We ran r2SCAN+U on monoclinic CoNiF₆ (space group P2₁/c) and found that its site magnetic moment (max.) is 3.11 μ_B.
We ran DFT (r2SCAN) on monoclinic Ta₂LaO₆ (space group C2/c) (remark: the magnetic order is undecided) and found that its site magnetic moment (max.) is 0.17 μ_B, its magnetization is 0.00 T, its magnitude of the spin polarization at the Fermi level is 0.0 % and its energetic preference for ferromagnetism over the lowest-lying alternative ordering is -1 meV per magnetic atom.
When monoclinic TiCoY₂O₆ (space group P2₁/c) is calculated with r2SCAN+U, the site magnetic moment (max.) is 2.60 μ_B and the energetic preference for ferromagnetism over the lowest-lying alternative ordering is -2.8 meV per magnetic atom.
When cubic PtFe₃C (space group Pm3̄m) is calculated with DFT (r2SCAN), the site magnetic moment (max.) is 2.66 μ_B, the magnetization is 1.77 T, the magnitude of the spin polarization at the Fermi level is 59 % and the energetic preference for ferromagnetism over the lowest-lying alternative ordering is 22 meV per magnetic atom.
When AgMgPtO4 (space group Imma) is calculated with DFT (r2SCAN), the site magnetic moment (max.) is 0.43 μ_B, the magnetization is 0.00 T and the energetic preference for ferromagnetism over the lowest-lying alternative ordering is -9 meV per magnetic atom.
We ran r2SCAN+U on MnFeSiO4 (space group Pnma) and found that its site magnetic moment (max.) is 4.25 μ_B, its magnetization is 0.00 T and its energetic preference for ferromagnetism over the lowest-lying alternative ordering is -22 meV per magnetic atom.
When monoclinic MnNiLi₂O₄ (space group P2) is calculated with r2SCAN+U, the site magnetic moment (max.) is 2.72 μ_B, the magnetization is 0.52 T and the energetic preference for ferromagnetism over the lowest-lying alternative ordering is -15 meV per magnetic atom.
We ran DFT (r2SCAN) on CuZnFe4O8 (space group R3m) (remark: the magnetic order is undecided) and found that its site magnetic moment (max.) is 3.84 μ_B, its magnetization is 0.87 T, its magnitude of the spin polarization at the Fermi level is 100 % and its energetic preference for ferromagnetism over the lowest-lying alternative ordering is -178 meV per magnetic atom. Measurements on Cu0.5Zn0.5Fe2O4 (alloy, Fd-3m) find a saturation moment per atom of 0.671 μB.